Computed values

Crystal; Symmetry; Case; Theory; Remark; Result; expt.
Zn2SnGeO6; R3; +1% biaxial strain in the (0001) plane; r2SCAN; -; calculated energy gap 2.11 eV; -
WMo2ReS8; Cm; -4.5% [010] uniaxial strain; GFN1-xTB (tight binding); doubtful: it relaxed to a cell whose proportions differ from the given one's by over 8%; "near-Fermi-level density of states (DOS, window half-width ≈ 0.4 eV) 0.232 states/eV per atom; E_strain 13.99 meV per atom; uniaxial stress (tension positive) -5.417 GPa"; -
Sr3ZrSn2O9; Cmmm; using the Ba3ZrSn2O9 cell parameters; HSE06@PBE; -; calculated Eg (direct) 3.688 eV; -
rhombohedral antimony; -; -2.4% [0001] uniaxial strain; SCAN; -; "E_strain 2.680 meV per atom; uniaxial stress (tension positive) -1.134 GPa"; -
sodium fluoride; P6_3/mmc; -; PET-MAD-S 1.6 (machine-learned potential); -; formation energy -2.90 eV atom⁻¹; NaF (Fm-3m): formation enthalpy = -136.6 kcal/mol (298 K)
In2TeSe; R3m; -; rev-vdW-DF2; -; bulk modulus K 24 GPa; -
Ge5SiN8; I-4; -; MACE-MPA-0 (machine-learned potential); -; frequency of the lowest Γ-point optical mode (negative values denote imaginary frequencies) 150.3 cm⁻¹; -
bismuth tellurochloride; P6_3mc; (0001) biaxial strain, ε∥ = +2%, ε⊥ = 0; PBE+D3(BJ); -; "mean NN distance 3.006 Å; min. Bi–1NN distance 2.989 Å; distance from Bi to its farthest first-shell neighbor 3.041 Å"; -
SnPbSeTe; -; free-standing 2D crystal; r2SCAN; doubtful; electron affinity 3.42 eV; -
FeCoPtNi; Pmmm; -; MACE-MPA-0 (machine-learned potential); -; atomic volume 12.6 A^3/atom; -
In5PAs4; Cm; -; TPSS; -; atomic volume 28.7 A^3/atom; -
AuCuCl2; R3m; pressurized to 1.5 GPa; PBE; -; calculated Eg (direct) 0.306 eV; -